Within r2SCAN+rVV10, the reaction SiH2(g) + H* → SiH3* (insertion in a surface bond) at a surface Si atom at a step's edge on H-covered Si(001)-2×1 with unrebonded SB steps (4.73 nm² cell) (remark: not checked against measurements; no saddle was found; the barrier from the intact adsorbed state is unknown) is found to have an Ea from the start of the path of 0.00 eV. Within r2SCAN+rVV10, the reaction CCTBA → Co2(CO)5(C6H10)* + CO (CCTBA = dicobalt hexacarbonyl tert-butylacetylene) on amorphous SiO₂ with 4.1 OH/nm² (1.45 nm² of surface per supercell) (remark: this method missed its lab check on barriers; a lower path may exist; one patch of a glass that a learned potential made; the saddle may be that of another motion; the slab has a lower form) is found to have a surface reaction barrier starting from the adsorbed state of 1.90 eV and an apparent activation energy relative to the separated reactants of 0.79 eV.